formula; space group; case; functional; remark; result
4H-SiC(0001) with an overlayer of Al2O3; -; "O vacancy (charge -1; spin moment 1 μB; 1.8 Å into the amorphous Al2O3 from the interface at the C face (000-1) of 4H-SiC; nearest its centre are Al at 1.2 Å, Al at 1.8 Å and Al at 2.0 Å) in a stack"; PBEsol on HSE06 geometries; "atoms' shifts narrowly missed their lab check; one small model of the interface"; "O 1s ΔBE due to the defect (initial state, single atom, r = 3.3 Å from the defect centre) -0.93 eV; initial-state O 1s core-electron binding energy shift (ΔCEBE) induced by the defect on one atom lying 3.4 Å from its centre, the lower in value of 2 classes at that radius -0.70 eV; defect-induced O 1s XPS binding energy shift in the initial-state approximation for the one atom of the higher-valued of 2 types located 3.4 Å from the center of the defect -0.33 eV; initial-state C 1s core-electron binding energy shift (ΔCEBE) induced by the defect on one atom lying 3.4 Å from its centre, the lower in value of 2 classes at that radius -0.42 eV; defect-induced C 1s XPS binding energy shift in the initial-state approximation for the one atom of the higher-valued of 2 types located 3.4 Å from the center of the defect -0.30 eV"
PH3 on the hydroxylated (001) facet of monoclinic-phase ZrO2 bearing 7.5 bridging OH nm⁻²; -; molecularly adsorbed at 0.93 per nm²; HSE06-D3//r2SCAN+rVV10; not checked against measurements; adsorption energy, defined as E(adsorbate/surface) − E(surface) − E(free adsorbate) -0.60 eV
Si3N4/GaN (polar faces); -; "N atom (bonded to 2 Si at 1.80 to 1.82 Å and 1 Ga at 2.06 Å; 0.0 Å from the defect's centre; 1.2 Å into the amorphous Si3N4 from the interface at the Ga face (0001) of GaN) at an N dangling bond (backed by two Si and one Ga) (charge +1; 1.2 Å into the amorphous Si3N4 from the interface at the Ga face (0001) of GaN) in a stack"; HSE06; "one small model of the interface; its carriers may lie in a trap of the stack's own"; ground-state IAO charge of N -0.72 e
ordered inverse spinel SnZn2O4; P4_122, tetragonal; Be at the Zn position (BeZn), substitutional 4a site bonded to 6 O, mean bond length at the site 2.13 Å, chemical-potential limit that minimises the formation energy, μ_Be − μ_Be(elemental) = -3.15 eV, μ_Zn − μ_Zn(elemental) = -0.48 eV; r2SCAN with HSE06 band edges; not checked against measurements; "defect formation energy of the +2 charge state for EF at the valence band edge 0.52 eV; defect formation energy of the 0 charge state for EF at the valence band edge 1.07 eV; E_form (EF at midgap) 1.07 eV"
interstitial-type O defect near the boundary of non-crystalline Al2O3 on non-crystalline InGa3Zn2O8; -; 2.2 Å into the amorphous InGa3Zn2O8 layer from interface #1, charge-+2 geometry bonded to 1 Al + 1 In + 1 Zn, charge--2 geometry bonded to 2 Al + 1 Ga + 1 Zn; HSE06; "one site in one model; a metastable level; the defect moves or rebonds away from this site; not converged with the cell's size; its depth differs with its charge; this method missed its lab check; includes rebonding"; "vertical trap level ET − EV(a-InGa3Zn2O8) for charge -1 → -2 3.78 eV; E_relax after vertical transition (-1 → -2) 2.77 eV; ΔQ (-1/-2) 15.9 amu^½ Å"
4H-SiC(0001), with one H on each top Si atom; -; "gain peak (mostly the rock of CH3 bonded to N; the 2nd highest in wavenumber of 3 such) in the infrared difference spectrum (after less before, reacting groups only, field normal to the surface, 20 cm-1 line width) of the step Si-H* + Hf(NMe2)4 → Si-Hf(NMe2)3* + HNMe2, 1.0 nm² cell"; r2SCAN+rVV10; "not checked against measurements; the product may have lower forms"; height-matched single-line IR intensity gained per simulation cell 8.7 km/mol
reaction TiBr4* + Al* -> TiBr3* + AlBr* on aluminum-terminated Al3Ti(110) precovered with 17.1 Al/nm²; -; 1.4 nm² surface supercell; optB88-vdW//rev-vdW-DF2; "the same calculation in rev-vdW-DF2 missed its lab check on clean surfaces' barriers; the surface itself rearranges; the layer rearranges into a higher form than its reference, and a lower one may exist; the path may rise further; only an estimate, as no saddle converged"; activation energy relative to the separately adsorbed reactants 0.34 eV
the reaction CH3CH(CH3)N* → CH3C(CH3)N* + H* on Al/Cu-terminated θ-CuAl2(101); -; -; rev-vdW-DF2; -; "TS C···H distance (bond cleavage) 1.61 Å; imaginary frequency of the transition state (magnitude, rigid slab) 963 cm-1; q_ads(TS), net Bader charge -1.55 e; zero-point vibrational energy correction to the forward reaction barrier -0.21 eV"
amorphous InGaZnO_x (In/Ga/Zn molar ratio 2/3/1); -; "Ga atom (with a share of the trapped electrons; neighbours O at 1.96, 1.96 and 1.99 Å; nearest metal Zn at 2.32 Å; 2.84 Å from the defect) at interstitial H (charge -1; as a hydroxyl; nearest metals In at 2.6 Å, Ga at 2.8 Å, In at 2.9 Å, Ga at 3.0 Å and In at 3.1 Å)"; LAK ΔSCF on r2SCAN geometries; "not checked against measurements; a learned potential made the glass; metals trap two of the electrons, and in HSE06 such forms are almost never as stable as charge +1; includes a lasting rearrangement of the glass; without the cell's charged background, about 0.2 eV higher per unit of positive charge"; XPS chemical shift ΔEb of the Ga 2p level relative to its mean in the defect-free film -0.58 eV
wurtzite AlN; -; Y at the Al position adjacent to a N-site vacancy (YAl–VN), charge +1, atom: N with 3 Al at 1.87 Å and 1 Y at 2.19 Å, 2.2 Å from the defect; r2SCAN ΔSCF; such values missed their lab check; "N 1s core-level binding energy shift from the defect-free crystal 0.02 eV; initial-state contribution to the N 1s core-level shift relative to the perfect crystal 0.19 eV; final-state contribution to the N 1s core-level shift relative to the perfect crystal -0.17 eV"
O on N's site with added H near the interface of Al2SiO5 on GaN(0001); -; 4.1 Å from the Al2SiO5/Ga-face GaN(0001) interface (interface 1), on the GaN side; r2SCAN; "one site in one model; its depth differs with its charge; not checked against measurements"; "binding energy (BE) relative to gas-phase atomic H (EF − E_VBM = 0 in GaN, positive means bound) 2.66 eV; energy cost of removing the bound H as a free atom with EF at mid-gap of GaN 1.48 eV"
CH2CN/NiAl(100) (Al-terminated); -; -; rev-vdW-DF2; -; "net Bader charge of the adsorbate -2.33 e; work-function difference between the surface with and without the adsorbate, one adsorbate per 1.0 nm² -0.02 eV; highest harmonic vibrational frequency of the adsorbate 3060 cm-1"
a-SiO2 with 4.1 surface OH sites per nm²; -; "band of the Si-O stretch of OH bonded to Si (the lower in wavenumber of 2 such; one mode per cell) at the reacting site before the step O-H* + O-Si(nPr)Cl2* → (O)2Si(nPr)Cl* + HCl (earlier: Si(nPr)Cl3 binds at O-H and loses Cl as HCl), 1.5 nm² supercell"; r2SCAN+rVV10; "not checked against measurements; one small patch, and a learned potential made the glass"; per-cell infrared absorption intensity for light polarized normal to the surface 11 km/mol
reaction Ir(EtCp)(cod)* → Ir(cyclo[CCH2CH2CHCHCH2CH2CH])(EtCp)* + H* on Ir(211) precovered with 7.7 CO per nm²; -; 1.82 nm² cell, cod: 1,5-cyclooctadiene; harmonic transition-state theory on r2SCAN+rVV10//rev-vdW-DF2; "the same calculation in rev-vdW-DF2 missed its lab check on clean surfaces' barriers; the barrier may be too high, as the path starts above the reactants' lowest state; may be too fast, as any rise to the separated fragments isn't counted"; "log10 kf(200 °C) in s⁻¹ -4.0; log10 kf(300 °C) in s⁻¹ -1.1; log10 kf(400 °C) in s⁻¹ 0.9"
aqueous cleavage of the Si-Si bond of SiH(OSiH3)(SiH3)-SiH3 (a cluster model of silicon's native oxide) by HF with H3O⁺; -; with 3 extra waters treated explicitly, 1 mol L⁻¹ preassembled etchant, direct pathway involving no adduct; LC-ωPBE-D3(BJ)/SMD//B3LYP-D4; "this method missed its lab check; the change with temperature is unreliable"; log10(k_Eyring/s⁻¹) per bond at 80 °C with 1 mol/L pre-associated etchant -9.6
amorphous Ga-Zn oxide (Ga:Zn = 1:5); -; "O atom (bonded to 2 Ga and 1 Zn; 2.88 Å from the defect) at an O vacancy holding one H (charge -1; as H on metal; the missing O was bonded to 1 Ga and 3 Zn; nearest metals Ga at 1.6 Å, Zn at 1.8 Å, Zn at 2.1 Å, Zn at 2.7 Å and Ga at 3.2 Å)"; r2SCAN; "not checked against measurements; a learned potential made the glass; metals trap two of the electrons, and in HSE06 such forms are almost never as stable as charge +1; without the cell's charged background, about 0.2 eV higher per unit of positive charge; with the core hole its sign may differ"; "initial-state O 1s core-level shift (CLS) from the mean O binding energy in the defect-free film 0.47 eV; O 1s binding energy shift without final-state effects, relative to the same atom in the absence of the defect 0.19 eV"
a Ga vacancy near the interface of SiO2 on GaN(1-100); -; 3.4 Å into the GaN from interface 2, at a site bonded to 4 N; r2SCAN; "one site in one model; the defect moves or rebonds away from this site; the same calculation in HSE06 missed its lab check"; "E(+3/+2) − EV, with EV of GaN 0.41 eV; E(+2/0) − EV, with EV of GaN 0.14 eV"
(100) HfF4; -; reaction Hf(OH)* + 3 F* → Hf vacancy + HfF3(OH)(g) at a top Hf atom (originally bonded to 6 F), surface unit cell of 1.52 nm²; r2SCAN+rVV10; not checked against measurements; desorption energy of the etching product 3.95 eV
O_i defect in amorphous Ga-Zn oxide, cation ratio Ga:Zn = 1:2; -; at a site where it rests at charge 0 as a peroxide ion, with O bonded to Zn at 1.96 Å, Ga at 1.98 Å, and O bonded to Ga at 1.89 Å, Zn at 2.08 Å, Fermi level at the conduction band minimum, against ½O2; HSE06; "a learned potential made the glass; not checked against measurements, and a related check on crystals missed; one site in one model"; "formation energy at charge 0 1.17 eV; formation energy at charge -2 -2.15 eV"
amorphous phase of HfSiO4; -; reaction Si-O + H2S → Si-SH + H-O of one molecule with one Si-O bond, transition structure for scission of a representative 1.62 Å bond in a 138° Si–O–Si bridge, target Si bound to 4 O, departing O to 2 Si; r2SCAN+rVV10; a learned potential made the glass; "net Bader charge of the silicon atom under attack 3.16 e; AIM charge on the departing oxygen atom -1.53 e; AIM charge on the sulfur atom from the reactant molecule -0.44 e; Bader charge q(H) of the transferred atom 0.49 e"
W substituting for Hf next to a S vacancy in free-standing monolayer 1T-HfS2; -; -; rev-vdW-DF2; "depends on the cell's size; not checked against measurements"; pairing energy for neutral pair from neutral constituents (> 0 is attractive) 0.62 eV
non-crystalline In-Ga oxide of metal composition In:Ga = 1:2; -; "O atom (bonded to 1 In and 2 Ga; 3.49 Å from the defect) at interstitial H (charge -1; as H on metal; nearest metals In at 1.8 Å, In at 2.0 Å, Ga at 2.7 Å, Ga at 2.9 Å and Ga at 3.0 Å)"; LAK on r2SCAN geometries; "such values missed their lab check; a learned potential made the glass; usually not the lowest form at this charge"; ¹⁷O quadrupolar coupling constant C_Q -4.31 MHz
cubic Y2O3; -; Al at the Y position adjacent to F at the O position (AlY–FO), charge 0, C1 symmetry, local vibrational mode: the highest of 2, mainly a stretch of O-Al; RPBE at r2SCAN's lattice; "its lab check passed, but had no case like this; may lie within the host's longitudinal optical band"; vibrational frequency in the harmonic approximation 639 cm-1
ZrHfO4; Pc, monoclinic; Al at the Zr position adjacent to H at an interstitial site (Al(Zr)–H(i)), polar orthorhombic polymorph, (001) planes occupied alternately by hafnium and zirconium, defect with net charge -1, electron spin 1/2 and symmetry close to C1; r2SCAN on HSE06 geometries; this charge is never the stable one; "total spin population on the Al atoms 0.00 electrons; total spin population on the H atoms 0.01 electrons; total spin population on the Hf atoms 0.17 electrons; total spin population on the O atoms 0.31 electrons; total spin population on the Zr atoms 0.52 electrons"